band alignment (HSE06, as a correction to r2SCAN+rVV10) run on IrRhRb3I9 (P-6m2, #187), (10-10) surface, against: TiO2 (remark: about 0.5 eV less on a face of like energy) finished: HSE06 electron injection barrier from rutile TiO2 at the most stable facet = 1.01 eV
band alignment (HSE06, as a correction to r2SCAN+rVV10) run on Ga2CdSiAs4 (I-42m, #121), (110) surface, against: TiO2 finished: HSE06 electron injection barrier from rutile TiO2 at the most stable facet = 0.83 eV, hole barrier height from rutile TiO2 (HSE06) = -2.96 eV, min(CBO, VBO) with respect to rutile TiO2 (HSE06) = -2.96 eV
band alignment (HSE06, as a correction to r2SCAN+rVV10) run on NbAu3Te4 (P-43m, #215), (100) surface, against: TiO2 finished: HSE06 electron injection barrier from rutile TiO2 at the most stable facet = 1.83 eV, hole barrier height from rutile TiO2 (HSE06) = -3.64 eV, min(CBO, VBO) with respect to rutile TiO2 (HSE06) = -3.64 eV
band alignment (HSE06, as a correction to r2SCAN+rVV10) run on ordered Mg0.5Cd0.5GeAs2 (I-4, #82), (110) surface, against: TiO2 finished: HSE06 electron injection barrier from rutile TiO2 at the most stable facet = 0.73 eV, hole barrier height from rutile TiO2 (HSE06) = -3.00 eV, min(CBO, VBO) with respect to rutile TiO2 (HSE06) = -3.00 eV
band alignment (HSE06, as a correction to r2SCAN+rVV10) run on ZnInGa2As3Te (Cmc21), (110) surface, against: TiO2 finished: HSE06 electron injection barrier from rutile TiO2 at the most stable facet = 0.98 eV, hole barrier height from rutile TiO2 (HSE06) = -3.19 eV, min(CBO, VBO) with respect to rutile TiO2 (HSE06) = -3.19 eV